compound	space group	system	theory	result
MgTiN2	R-3m	+2% biaxial strain in the (0001) plane	DFT-HSE06	calculated minimum direct band gap 2.532 eV; E_strain 13.06 meV per atom; average in-plane normal stress (+ tensile, − compressive) 11.12 GPa
rhombohedral Al₄As₄InSb	#160	(112̄0) biaxial strain, ε = -1%	rVV10	calculated minimum direct band gap 0.493 eV
ullmannite-type BiIrS	-	-	B1WC	calculated minimum direct band gap 1.905 eV
orthorhombic AlAs₂In₂Sb	#44	-	DFT-HSE06	calculated minimum direct band gap 0.650 eV; directionally averaged hole effective mass (harmonic mean) 0.112 m₀
rhombohedral Hg₂S₂Se₃Zn₃	#160	-	DFT-HSE06	calculated minimum direct band gap 0.772 eV; directionally averaged hole effective mass (harmonic mean) 0.299 m₀
cubic InLiPtZr	#216	(001) biaxial strain, ε = +1%	DD-PBE0	calculated minimum direct band gap 1.778 eV
Au2HPS4	P1	+3% biaxial strain in the (001) plane	DFT-PBEsol	calculated minimum direct band gap 1.797 eV
tetragonal Ca₃S₄Sr	#123	under uniaxial strain of +0.75% in the [110] direction	DD-r²SCANH	calculated minimum direct band gap 4.197 eV
Ca3BSbO3	P63/mmc	-	r²SCAN0+SOC	calculated minimum direct band gap 4.045 eV
monoclinic Ag₂In₂Se₃Te	#5	-	B1WC	calculated minimum direct band gap 0.820 eV
tetragonal Ba₄Hf₃O₁₂Pb	#123	-	MN12-SX	calculated minimum direct band gap 2.893 eV
Cd3TeS2	C2	-	DD-r²SCANH	calculated minimum direct band gap 1.638 eV